Simulation summary

With GGA-PBEsol, we obtain for Heusler AlFe2V (remark: doubtful) a density of states N(E) averaged over approximately E_F ± 0.2 eV of 0.094 states/eV per atom.
Calculations on MoNb3CN2 (I4mm, #107) with r²SCAN yield a density of states N(E) averaged over approximately E_F ± 0.2 eV of 0.510 states/eV per atom.
Calculations on the (111) surface plane of CaF2-type NiSi2 (film 15.6 angstroms in thickness) with GGA-PBEsol yield a density of states N(E) averaged over approximately E_F ± 0.2 eV of 0.328 states/eV per atom.
With PBE+D3(BJ), we obtain for 1T-TiSe2 (P-3m1) a density of states N(E) averaged over approximately E_F ± 0.2 eV of 0.314 states/eV per atom and a ⟨v_F⟩ of 4.184 10⁵ m/s.
Calculations on the (110) surface plane of intermetallic Au3CuIn2 (P4mm, #99) (film 7.5 angstroms in thickness) with GGA-PBEsol yield a density of states N(E) averaged over approximately E_F ± 0.2 eV of 0.402 states/eV per atom.
Calculations on MnP-type PdSi (Pnma) with GGA-PBEsol yield a density of states N(E) averaged over approximately E_F ± 0.2 eV of 0.255 states/eV per atom.
With BLYP, we obtain for the (111) surface plane of NaTl-type CdLi (film 7.6 angstroms in thickness) a density of states N(E) averaged over approximately E_F ± 0.2 eV of 0.436 states/eV per atom.
With DFT-LDA, we obtain for the (11-20) surface plane of HfWN2 (hafnium tungsten nitride) (P-6m2, #187) (film 4.4 angstroms in thickness) a density of states N(E) averaged over approximately E_F ± 0.2 eV of 0.765 states/eV per atom.